Calculated properties

r2SCAN+rVV10//rev-vdW-DF2 gives CoH(PF3)4(g) + 2 SiH3N(CH3)2(g) → CoSi2(s) + 4 PF3(g) + 2 CH3NCH2(g) + 9/2 H2(g) (remark: this method missed its lab check, putting depositions too far uphill) an electronic energy of reaction of 4.49 eV, a Gibbs reaction energy at 200 °C, all gases at 1 bar each of -1.14 eV, a Gibbs reaction energy at 300 °C, all gases at 1 bar each of -2.16 eV and a Gibbs reaction energy at 400 °C, all gases at 1 bar each of -3.17 eV. rev-vdW-DF2 gives the reaction WOCl4(g) + 2/3 CH3CH2OH(g) → W(s) + 1/3 CO2(g) + CO(g) + 4 HCl(g) (remark: this method missed its lab check, putting depositions too far uphill) an electronic energy of reaction of 3.63 eV, a Gibbs reaction energy at 200 °C, all gases at 1 bar each of 0.80 eV, a Gibbs reaction energy at 300 °C, all gases at 1 bar each of 0.31 eV and a Gibbs reaction energy at 400 °C, all gases at 1 bar each of -0.19 eV. RPBE//rev-vdW-DF2 predicts that HfI4(g) + 4/3 Si3H8(g) → HfSi2(s) + 2 SiI2(g) + 16/3 H2(g) (remark: this method missed its lab check, putting depositions too far uphill) has an electronic energy of reaction of 3.05 eV, a Gibbs reaction energy at 200 °C, all gases at 1 bar each of 0.12 eV, a Gibbs reaction energy at 300 °C, all gases at 1 bar each of -0.42 eV and a Gibbs reaction energy at 400 °C, all gases at 1 bar each of -0.97 eV. r2SCAN+rVV10//rev-vdW-DF2 gives the reaction 2 Ni(EtCp)2(g) + 3 AlI3(g) + 5/2 H2(g) → Ni2Al3(s) + 4 cyclo[C(CHCH3)CHCHCHCH](g) + 9 HI(g) (remark: this method missed its lab check, putting depositions too far uphill) an electronic energy of reaction of 9.49 eV, a Gibbs reaction energy at 200 °C, all gases at 1 bar each of 4.98 eV, a Gibbs reaction energy at 300 °C, all gases at 1 bar each of 4.21 eV and a Gibbs reaction energy at 400 °C, all gases at 1 bar each of 3.43 eV. optB88-vdW//rev-vdW-DF2 predicts that TiSi2(s) growth from the gas-phase reactants TiI4 + 2 SiCl4 + 6 H2 with 8 HCl and 4 HI as gaseous by-products (remark: this method missed its lab check, putting depositions too far uphill) has an electronic energy of reaction of 9.57 eV, a Gibbs reaction energy at 200 °C, all gases at 1 bar each of 7.17 eV, a Gibbs reaction energy at 300 °C, all gases at 1 bar each of 6.69 eV and a Gibbs reaction energy at 400 °C, all gases at 1 bar each of 6.22 eV. RPBE//rev-vdW-DF2 gives the reaction Cu(hfac)2(g) + 3 Al(C2H5)3(g) → CuAl(s) + 2 Al(C2H5)2(hfac)(g) + 5 C2H4(g) + 5/2 H2(g) (hfac: hexafluoroacetylacetonate) (remark: this method missed its lab check, putting depositions too far uphill) an electronic energy of reaction of -0.86 eV, a Gibbs reaction energy at 200 °C, all gases at 1 bar each of -4.69 eV, a Gibbs reaction energy at 300 °C, all gases at 1 bar each of -5.35 eV and a Gibbs reaction energy at 400 °C, all gases at 1 bar each of -6.01 eV. RPBE//rev-vdW-DF2 predicts that the reaction Ru(acac)3(g) + 5 O3(g) → Ru(s) + 6 CO2(g) + 9 CO(g) + 21/2 H2(g) (acac: acetylacetonate) (remark: this method missed its lab check, putting depositions too far uphill) has an electronic energy of reaction of -26.20 eV, a Gibbs reaction energy at 200 °C, all gases at 1 bar each of -41.51 eV, a Gibbs reaction energy at 300 °C, all gases at 1 bar each of -44.19 eV and a Gibbs reaction energy at 400 °C, all gases at 1 bar each of -46.88 eV. optB88-vdW//rev-vdW-DF2 predicts that the reaction Pt(CH3)3Cp(g) + 8 H2O(g) → Pt(s) + 8 CO(g) + 15 H2(g) (remark: this method missed its lab check, putting depositions too far uphill) has an electronic energy of reaction of 11.75 eV, a Gibbs reaction energy at 200 °C, all gases at 1 bar each of 0.22 eV, a Gibbs reaction energy at 300 °C, all gases at 1 bar each of -1.54 eV and a Gibbs reaction energy at 400 °C, all gases at 1 bar each of -3.33 eV. optB88-vdW//rev-vdW-DF2 predicts that the reaction Co(tmeda)Cl2(g) + CH3CH(CH3)OH(g) → Co(s) + tmeda(g) + CH3C(CH3)O(g) + 2 HCl(g) (tmeda: tetramethylethylenediamine) (remark: this method missed its lab check, putting depositions too far uphill) has an electronic energy of reaction of 1.58 eV, a Gibbs reaction energy at 200 °C, all gases at 1 bar each of -0.15 eV, a Gibbs reaction energy at 300 °C, all gases at 1 bar each of -0.44 eV and a Gibbs reaction energy at 400 °C, all gases at 1 bar each of -0.73 eV. RPBE//rev-vdW-DF2 gives Al(C2H5)3(g) + 12 Ti(CH3)Cl3(g) → Ti3Al(s) + 9 TiCl4(g) + 9 C2H2(g) + 33/2 H2(g) (remark: this method missed its lab check, putting depositions too far uphill) an electronic energy of reaction of 26.61 eV, a Gibbs reaction energy at 200 °C, all gases at 1 bar each of 11.61 eV, a Gibbs reaction energy at 300 °C, all gases at 1 bar each of 9.16 eV and a Gibbs reaction energy at 400 °C, all gases at 1 bar each of 6.68 eV. optB88-vdW//rev-vdW-DF2 gives the reaction TiN(s) + Ti(CH3CH(CH3)O)4(g) → 2 TiO2(s) + 5 C(s) + 1/2 N2(g) + 7 CH4(g) (remark: this method missed its lab check, putting depositions too far uphill) an electronic energy of reaction of -5.42 eV, a Gibbs reaction energy at 200 °C, all gases at 1 bar each of -9.79 eV, a Gibbs reaction energy at 300 °C, all gases at 1 bar each of -10.56 eV and a Gibbs reaction energy at 400 °C, all gases at 1 bar each of -11.32 eV. r2SCAN+rVV10//rev-vdW-DF2 gives the reaction Mo(CH2CHCH2)Cp(CO)2(g) + 7 H2(g) → Mo(s) + CH2CCH2(g) + 2 CO(g) + 5 CH4(g) (remark: this method missed its lab check, putting depositions too far uphill) an electronic energy of reaction of -2.76 eV, a Gibbs reaction energy at 200 °C, all gases at 1 bar each of -2.64 eV, a Gibbs reaction energy at 300 °C, all gases at 1 bar each of -2.79 eV and a Gibbs reaction energy at 400 °C, all gases at 1 bar each of -2.90 eV. optB88-vdW//rev-vdW-DF2 predicts that the reaction Mo(C6H6)2(g) + Si2H6(g) → MoSi2(s) + C6H6(g) + 3 C2H2(g) + 3 H2(g) (remark: this method missed its lab check, putting depositions too far uphill) has an electronic energy of reaction of 3.93 eV, a Gibbs reaction energy at 200 °C, all gases at 1 bar each of 0.20 eV, a Gibbs reaction energy at 300 °C, all gases at 1 bar each of -0.50 eV and a Gibbs reaction energy at 400 °C, all gases at 1 bar each of -1.21 eV. rev-vdW-DF2 gives the formation of Mo5Si3(s) + 5 SiI4(g) + 8 H2(g) + 8 CH4(g) from 5 MoI4(g) + 8 SiH3CH3(g) (remark: this method missed its lab check, putting depositions too far uphill) an electronic energy of reaction of -14.22 eV, a Gibbs reaction energy at 200 °C, all gases at 1 bar each of -16.88 eV, a Gibbs reaction energy at 300 °C, all gases at 1 bar each of -17.45 eV and a Gibbs reaction energy at 400 °C, all gases at 1 bar each of -18.03 eV. RPBE//rev-vdW-DF2 gives the reaction 1/2 [Cu(Me-amd)]2(g) + 1/2 AlI3(g) → Cu(s) + 1/2 AlI(g) + CH3CHNCH3(g) + HCN(g) + HI(g) (Me-amd: N,N'-dimethylacetamidinate) (remark: this method missed its lab check, putting depositions too far uphill) an electronic energy of reaction of 2.53 eV, a Gibbs reaction energy at 200 °C, all gases at 1 bar each of 0.36 eV, a Gibbs reaction energy at 300 °C, all gases at 1 bar each of -0.03 eV and a Gibbs reaction energy at 400 °C, all gases at 1 bar each of -0.42 eV. optB88-vdW//rev-vdW-DF2 gives the reaction Ni(iPr-dad)2(g) + SiH4(g) → NiSi(s) + 2 iPr-dad(g) + 2 H2(g) (iPr-dad: 1,4-diisopropyl-1,4-diazabutadiene) (remark: this method missed its lab check, putting depositions too far uphill) an electronic energy of reaction of -0.07 eV, a Gibbs reaction energy at 200 °C, all gases at 1 bar each of -1.74 eV, a Gibbs reaction energy at 300 °C, all gases at 1 bar each of -2.06 eV and a Gibbs reaction energy at 400 °C, all gases at 1 bar each of -2.38 eV. r2SCAN+rVV10//rev-vdW-DF2 predicts that the reaction Zr(N(CH3)2)3Cp(g) + 2 SiCl4(g) + 5 H2(g) → ZrSi2(s) + 3 CH3NCH2(g) + 5/2 C2H4(g) + 8 HCl(g) (remark: this method missed its lab check, putting depositions too far uphill) has an electronic energy of reaction of 10.81 eV, a Gibbs reaction energy at 200 °C, all gases at 1 bar each of 6.23 eV, a Gibbs reaction energy at 300 °C, all gases at 1 bar each of 5.31 eV and a Gibbs reaction energy at 400 °C, all gases at 1 bar each of 4.40 eV. r2SCAN+rVV10//rev-vdW-DF2 gives the reaction Sc(N(CH3)2)3(g) + SiH4(g) → ScSi(s) + CH3NCH2(g) + 2 HCN(g) + 7/2 H2(g) + 2 CH4(g) (remark: this method missed its lab check, putting depositions too far uphill) an electronic energy of reaction of 3.18 eV, a Gibbs reaction energy at 200 °C, all gases at 1 bar each of -1.60 eV, a Gibbs reaction energy at 300 °C, all gases at 1 bar each of -2.46 eV and a Gibbs reaction energy at 400 °C, all gases at 1 bar each of -3.31 eV. optB88-vdW//rev-vdW-DF2 predicts that the reaction RhF6(g) + 3/2 Al(CH3)3(g) → Rh(s) + 3/4 Al(CH3)2F(g) + 3/4 AlF3(g) + 3 CH3F(g) (remark: this method missed its lab check, putting depositions too far uphill) has an electronic energy of reaction of -9.76 eV, a Gibbs reaction energy at 200 °C, all gases at 1 bar each of -10.86 eV, a Gibbs reaction energy at 300 °C, all gases at 1 bar each of -11.10 eV and a Gibbs reaction energy at 400 °C, all gases at 1 bar each of -11.34 eV. r2SCAN+rVV10//rev-vdW-DF2 gives the reaction 3 Mo(N(CH3)2)4(g) + SiHCl3(g) → Mo3Si(s) + 12 CH3NCH2(g) + 5 H2(g) + 3 HCl(g) (remark: this method missed its lab check, putting depositions too far uphill) an electronic energy of reaction of 12.16 eV, a Gibbs reaction energy at 200 °C, all gases at 1 bar each of -1.03 eV, a Gibbs reaction energy at 300 °C, all gases at 1 bar each of -3.36 eV and a Gibbs reaction energy at 400 °C, all gases at 1 bar each of -5.69 eV. RPBE//rev-vdW-DF2 predicts that the reaction 8/3 Ti(CH3)Cl3(g) + 8/3 [Al(CH3)2Cl]2(g) → TiAl2(s) + 5/3 TiCl4(g) + 10/3 Al(CH3)Cl2(g) + 10 CH3(g) (remark: this method missed its lab check, putting depositions too far uphill) has an electronic energy of reaction of 18.61 eV, a Gibbs reaction energy at 200 °C, all gases at 1 bar each of 11.00 eV, a Gibbs reaction energy at 300 °C, all gases at 1 bar each of 9.62 eV and a Gibbs reaction energy at 400 °C, all gases at 1 bar each of 8.27 eV. r2SCAN+rVV10//rev-vdW-DF2 predicts that the reaction Ir(hfac)(CO)2(g) + 15/2 H2O2(g) → Ir(s) + 7 CO2(g) + 5 H2O(g) + 6 HF(g) (hfac: hexafluoroacetylacetonate) (remark: this method missed its lab check, putting depositions too far uphill) has an electronic energy of reaction of -26.48 eV, a Gibbs reaction energy at 200 °C, all gases at 1 bar each of -33.06 eV, a Gibbs reaction energy at 300 °C, all gases at 1 bar each of -34.34 eV and a Gibbs reaction energy at 400 °C, all gases at 1 bar each of -35.62 eV. rev-vdW-DF2 predicts that the reaction RuCl2(CO)3(g) + 5/3 Al(CH3)3(g) → RuAl(s) + 2/3 AlCl3(g) + 5/2 C2H6(g) + 3 CO(g) (remark: this method missed its lab check, putting depositions too far uphill) has an electronic energy of reaction of -2.60 eV, a Gibbs reaction energy at 200 °C, all gases at 1 bar each of -4.25 eV, a Gibbs reaction energy at 300 °C, all gases at 1 bar each of -4.60 eV and a Gibbs reaction energy at 400 °C, all gases at 1 bar each of -4.93 eV. optB88-vdW//rev-vdW-DF2 gives the reaction 1/2 W(s) + HI(g) → 1/2 WI2(s) + 1/2 H2(g) (remark: not checked against measurements) an electronic energy of reaction of -0.75 eV, a Gibbs reaction energy at 200 °C, all gases at 1 bar each of -0.27 eV, a Gibbs reaction energy at 300 °C, all gases at 1 bar each of -0.18 eV and a Gibbs reaction energy at 400 °C, all gases at 1 bar each of -0.09 eV.